First-principles data

At the DFT-r2SCAN level, ZrNb₂Ge₆ (space group C222, #21) shows a net magnetic moment of 0.00 μB per atom.
At the r2SCAN+U level, LaCuO₃ (space group C2/m, #12) (remark: the magnetic order is undecided) shows a largest atomic moment of 0.26 μB, a magnetisation of 0.08 T, a size of the spin polarisation at Fermi level of 74 % and a lead of parallel spins over the best other order of 3 meV per magnetic atom.
At the GW (G0W0@r2SCAN) level, Be₂VBO₆ (space group C2, #5) shows a computed band gap of 4.70 eV.
According to DFT-r2SCAN, Ge₉Si (space group I4̄m2, #119) (temperature: 300) has a lattice thermal conductivity in its best direction at 300 K by the Boltzmann equation in r2SCAN of 46.44 W/(m K), a mean lattice thermal conductivity with one isotope of each element at 300 K by the Boltzmann equation in r2SCAN of 45.92 W/(m K), a share of the heat-carrying phonons' scattering that is by four-phonon collisions at 300 K by the Boltzmann equation in r2SCAN of 7.4 %, a free path beyond which half of the heat is carried at 300 K by the Boltzmann equation in r2SCAN of 358.1 nm, a lattice thermal conductivity along a at 300 K by the Boltzmann equation in r2SCAN of 46.44 W/(m K) and a lattice thermal conductivity along b at 300 K by the Boltzmann equation in r2SCAN of 46.44 W/(m K).
According to strained cells' levels (r2SCAN, without spin-orbit coupling), CdZnAs4 (space group P41) (temperature: 900, bands: hse06, carriers: holes, doping: 19) has a holes' deformation potential of 1.2 eV.
According to DFT-HSE06, CaGe₂O₅ (space group Pbam, #55) has a lattice thermal conductivity in its best direction at 300 K by the Boltzmann equation in HSE06 of 10.90 W/(m K) and a rise in the lattice thermal conductivity in HSE06 at 300 K with one isotope of each element of 1.8 %.
According to DFT-PBEsol, a (1 1 2)-oriented surface of Ti₂Pt₂AlSb (space group I4̄2d, #122) (remark: may be polar) has a surface energy of 1.65 J/m².
At the r2SCAN+rVV10 level, Rb₂Mg₃Te₄ (space group Ibam, #72) shows a computed least direct gap of 3.06 eV.
At the DFT-r2SCAN level, a (1 0 0)-oriented surface of Cs₂Zn₂(SO₄)₃ (space group P2₁3, #198) shows a surface energy of 0.30 J/m².
At the DFT-r2SCAN level, HfCo₃B₂ (space group P6/mmm, #191) shows a net magnetic moment of 0.00 μB per atom.
According to DFT-r2SCAN, CsKPdC2 (space group P41212) has a bulk modulus of 34 GPa.
According to r2SCAN, from the optical spectrum, Sr₂Te₅Cl₂ (space group Cmcm, #63) (wavelength: 633, thickness: 10) has a plasma energy of the free electrons of 6.77 eV.
At the Boltzmann equation in r2SCAN level, MgPtO3 (space group P21/c) shows a share of the lattice thermal conductivity that is tunnelling between modes at 300 K by the Boltzmann equation in r2SCAN of 1.58 %, a ratio of the best direction's lattice thermal conductivity to the worst's at 300 K by the Boltzmann equation in r2SCAN of 1.52, a lattice thermal conductivity in its worst direction at 300 K by the Boltzmann equation in r2SCAN of 13.07 W/(m K), a mean width of the phonons, as a share of their frequency, at 300 K by the Boltzmann equation in r2SCAN of 0.88 % and a mean lattice thermal conductivity in r2SCAN at 300 K of 16.0 W/(m K).
According to DFT-HSE06, In2Se3 (space group Cm) has a computed least direct gap of 1.41 eV and a computed band gap with spin-orbit coupling of 0.99 eV. When In2Se3 (phase not stated) is measured, the smallest direct gap is 1.42 eV (direct) and the band gap is 1.25 eV (298 K).
According to DFT-r2SCAN, ErRu₂Si₂ (space group I4/mmm, #139) (remark: 4f moments left out) has a net magnetic moment of 0.00 μB per atom.
At the DFT-HSE06 level, stannite Cu₂ZnGeS₄ (space group I4̄2m, #121) (temperature: 300) shows a lattice thermal conductivity in its best direction at 300 K by the Boltzmann equation in HSE06 of 8.42 W/(m K), a mean lattice thermal conductivity with one isotope of each element at 300 K by the Boltzmann equation in HSE06 of 8.17 W/(m K), a share of the heat-carrying phonons' scattering that is by four-phonon collisions at 300 K by the Boltzmann equation in HSE06 of 14.0 %, a free path beyond which half of the heat is carried at 300 K by the Boltzmann equation in HSE06 of 154.1 nm, a lattice thermal conductivity along a at 300 K by the Boltzmann equation in HSE06 of 8.42 W/(m K) and a lattice thermal conductivity along b at 300 K by the Boltzmann equation in HSE06 of 8.42 W/(m K).